LAK on r2SCAN geometries gives 0.781 at.% N-substituted Ge (Fd-3m, impurity density 3.4×10²⁰ cm⁻³) (periodically repeated neutral dopants, lattice constants fixed at the undoped r2SCAN values, no SOC, L-point conduction band edge) (remark: not checked against measurements) an energy of the zone-centre electron valley measured from the conduction-band edge, without doping of 0.032 eV, a Δ(EΓ − Ec) of the Γ conduction valley on doping of 0.088 eV, an EΔ − E_CBM (undoped, valley at k = 0.81 kX) of 0.300 eV and a doping-induced change in the Δ-valley energy (k = 0.81 ΓX) relative to the conduction band edge of 0.017 eV.